MgScCu4 (F-43m) (+1% uniaxial strain parallel to [111]) was studied in OFR2, where its atomic volume equals 14.2 A^3/atom. YAgO2 (C2/m) was studied in RPA@r²SCAN, where its ΔEf equals -2.49 eV per atom.